Computed values

1. Ni6Cu2N in No. 225: r2SCAN meta-GGA Ni 3d partial density of states at the Fermi level per eV per Ni atom 0.74, Cu 3d partial density of states at the Fermi level per eV per Cu atom 0.34, N 2p partial density of states at the Fermi level per eV per N atom 0.27
2. MgBr2·2H2O in No. 12: r²SCAN+rVV10 mean atomic volume 14.0 A^3/atom
3. Rb4Cl3F in Cmmm: r²SCAN+rVV10 E_f -2.39 eV/atom
4. Ba4RhI4 in No. 12: r²SCAN+rVV10 intensity reflection coefficient at 450 nm 19 %, intensity reflection coefficient at 550 nm 23 %, intensity reflection coefficient at 633 nm 23 %, intensity reflection coefficient at 650 nm 22 %
5. YHf4Ru5 in No. 123: r2SCAN meta-GGA absorptive part of the interband relative permittivity at 3 eV 16, absorptive part of the interband relative permittivity at 5 eV 12
6. Hf3Zr2In3 in No. 47: r2SCAN meta-GGA real dielectric function ε1(633 nm) -0.78, Im(ε) at 633 nm 19
7. BaMnS3 in No. 15: r2SCAN meta-GGA mean Mn spin magnetic moment including the spin polarization it induces 2.9 μ_B
8. C11H19NO4 in P1: r2SCAN meta-GGA r2SCAN band gap before spin-orbit correction 5.05 eV
9. Mg5TeSe4 in No. 156: r²SCAN+rVV10 shifted to the HSE06 gap index of refraction at 589 nm for light polarized perpendicular to the c-axis 2.23, refractive index for 589 nm light polarised parallel to the c-axis 2.26
10. wolframite-type FeVO4 in P2/c: HSE06 hybrid DFT computed electronic band gap 2.80 eV; vs experiment: FeVO4 (P-1): optical gap = 2.1 eV
11. C17H16N4O2 in No. 2: r²SCAN+rVV10 distance between the nearest hydrogen and nitrogen atoms 1.01 Å, distance between the nearest carbon and hydrogen atoms 1.08 Å, distance between the nearest carbon and nitrogen atoms 1.32 Å, distance between the nearest carbon and oxygen atoms 1.33 Å, NN C–C separation 1.39 Å
12. Ti2SbN in No. 194: r2SCAN meta-GGA Drude plasma frequency 4.69 eV, vF,rms 5.20 ×10⁵ m/s, ρ0λ product 12.4 ×10⁻¹⁶ Ω m², minimum unscreened plasma frequency 4.61 eV, Drude plasma energy (maximum over directions) 4.73 eV, resistivity × MFP along the best axis 11.9 ×10⁻¹⁶ Ω m²
13. Co2Pt in No. 71: r2SCAN meta-GGA spontaneous magnetization 1.35 T, electron spin polarisation at εF -72 %
14. Ca4Te3 in No. 166: r²SCAN+rVV10 solar-weighted absorptance of an optically thick sample 77 %, T_vis of a 10 nm film 69 %, spectral width of the indefinite-permittivity range 0.05 eV, avg. Im ε_inter for λ from 800 to 2500 nm 4.5
15. Cs2AgCu2Br6 in C2/m: r²SCAN+rVV10 E_f -1.01 eV/atom
16. CoGaTeO6 in No. 15: r²SCAN+U Néel temperature 83 K, magnetic transition temperature from mean-field theory (MFT) 108 K, Curie–Weiss θ -80 K, magnon bandwidth 15 meV, largest spin-wave velocity 10 km/s, min. magnon speed 2.8 km/s